Calculated properties

formula; symmetry; theory; remark; net moment [μB per atom]
SrCaAs; I4/mmm; r2SCAN+rVV10; -; 0.00
KV2F6; P4/mmm; r2SCAN meta-GGA; the magnetic order is undecided; 0.56
Ba3Al5; P63/mmc; r2SCAN meta-GGA; -; 0.00
Pb2HfO4; I4/mmm; HSE06 hybrid DFT; -; 0.00
Na3Ba2SrP3; P-62m; HSEsol; -; 0.00
Nb2W7S; P4/nmm; r2SCAN+rVV10; -; 0.00
CaMg2(SO4)3; P63/m; r2SCAN meta-GGA; -; 0.00
La3Ge5; Fdd2; r2SCAN+rVV10; -; 0.00
CuOsO4; P2/c; r2SCAN meta-GGA; -; 0.16
SrCaFeH6; F-43m; DFT (PBE); -; 0.00
MnNbS3; R32; HSE06+D3; -; 0.00
cubic SrHfO3; Pm-3m; r2SCAN meta-GGA; -; 0.00
TaI5; P-1; rev-vdW-DF2; -; 0.00
TlAgS; C2/m; optB86b-vdW; -; 0.00
Te2S3; Pnma; r2SCAN+rVV10; -; 0.00
LiVTc2O6; R3; r2SCAN meta-GGA; -; 0.20